DFT results

Task: estimate the DFT-r2SCAN result for a Ga atom (neighbours O at 1.86, 1.86, 2.10 and 2.12 Å; H at 1.61 Å; nearest metal Zn at 3.09 Å; 1.5 Å from the defect) at an O vacancy holding one H (charge +1; as H on metal; the missing O was bonded to 1 In and 2 Ga; nearest metals Ga at 1.5 Å, Ga at 2.0 Å, In at 2.5 Å, In at 3.2 Å and Ga at 3.6 Å) in amorphous InGaZnO4 quenched at 3 K/ps (remark: such values missed their lab check; a learned potential made the glass; includes a lasting rearrangement of the glass).
Answer: quadrupole coupling C_Q of ⁷¹Ga 18.8 MHz and field-gradient asymmetry η 0.47

Task: estimate the HSE06 on r2SCAN geometries result for a Ga atom (bonded to 5 O; 3.90 Å from the defect) at an O vacancy (charge 0; the missing O was bonded to 2 Ga; nearest metals Ga at 1.3 Å, Ga at 1.6 Å, Ga at 3.0 Å, Ga at 3.5 Å and Ga at 3.7 Å) in amorphous Ga2O3 (remark: such values missed their lab check; a learned potential made the glass; includes a lasting rearrangement of the glass).
Answer: quadrupole coupling C_Q of ⁷¹Ga -19.5 MHz

Q: What does DFT-r2SCAN give for a Ga atom (bonded to 4 O; to 5 O without the defect; 2.17 Å from the defect) at an O vacancy (charge +2; the missing O was bonded to 1 In and 3 Ga; nearest metals Ga at 2.2 Å, In at 2.3 Å, Ga at 2.5 Å, Ga at 2.6 Å and Ga at 3.0 Å) in amorphous indium gallium zinc oxide with an atomic ratio of In:Ga:Zn = 1:3:2 (remark: such values missed their lab check; a learned potential made the glass)?
A: The quadrupole coupling C_Q of ⁷¹Ga is -13.6 MHz and the field-gradient asymmetry η is 0.56.

Q: What does DFT-r2SCAN give for a Ga atom (bonded to 4 O; 2.72 Å from the defect) at interstitial H (charge +1; as a hydroxyl; nearest metals Zn at 2.5 Å, Zn at 2.6 Å, Ga at 2.7 Å, In at 2.7 Å and In at 2.9 Å) in amorphous indium gallium zinc oxide with an atomic ratio of In:Ga:Zn = 2:2:1 (remark: such values missed their lab check; a learned potential made the glass)?
A: The quadrupole coupling C_Q of ⁷¹Ga is 24.7 MHz and the field-gradient asymmetry η is 0.62.

Q: What does DFT-r2SCAN give for a Ga atom (bonded to 4 O; 2.46 Å from the defect) at interstitial H (charge +1; as a hydroxyl; nearest metals Ga at 2.4 Å, Ga at 2.5 Å, In at 2.6 Å, In at 2.9 Å and In at 3.1 Å) in amorphous ternary oxide containing indium and gallium in a mole ratio of 1 to 2 (remark: such values missed their lab check; a learned potential made the glass)?
A: The quadrupole coupling C_Q of ⁷¹Ga is 8.0 MHz and the field-gradient asymmetry η is 0.57.

Task: estimate the r2SCAN with semicore states result for a Ga atom (bonded to 5 O at 1.90 to 2.23 Å) in amorphous ternary oxide containing indium and gallium in a mole ratio of 2 to 1 (pristine structure from quench run 2) (remark: such values missed their lab check; a learned potential made the glass).
Answer: quadrupole coupling C_Q of ⁷¹Ga 10.6 MHz

Q: What does HSE06 on r2SCAN geometries give for a Ga atom (bonded to 4 O; 3.46 Å from the defect) at an O vacancy (charge 0; the missing O was bonded to 1 In and 2 Ga; nearest metals Ga at 1.5 Å, In at 1.9 Å, Ga at 2.4 Å, Ga at 2.7 Å and Ga at 3.5 Å) in amorphous ternary oxide containing indium and gallium in a mole ratio of 3 to 1 (remark: such values missed their lab check; a learned potential made the glass)?
A: The quadrupole coupling C_Q of ⁷¹Ga is -17.5 MHz.

Q: What does LAK on r2SCAN geometries give for a Ga atom (neighbours O at 1.86, 1.87, 1.91, 1.92 and 2.18 Å; nearest metal Zn at 2.85 Å; 2.5 Å from the defect) at interstitial H (charge +1; as a hydroxyl; nearest metals Zn at 2.4 Å, Ga at 2.5 Å, In at 2.6 Å, In at 2.7 Å and In at 2.7 Å) in amorphous indium gallium zinc oxide with an atomic ratio of In:Ga:Zn = 2:1:1 (remark: such values missed their lab check; a learned potential made the glass)?
A: The quadrupole coupling C_Q of ⁷¹Ga is -16.2 MHz and the field-gradient asymmetry η is 0.34.

Q: What does HSE06 on r2SCAN geometries give for a Ga atom (bonded to 4 O at 1.83 to 1.95 Å) in amorphous Ga-Zn oxide (Ga:Zn = 1:1) (defect-free, quenched sample 1) (remark: such values missed their lab check; a learned potential made the glass)?
A: The quadrupole coupling C_Q of ⁷¹Ga is -19.1 MHz.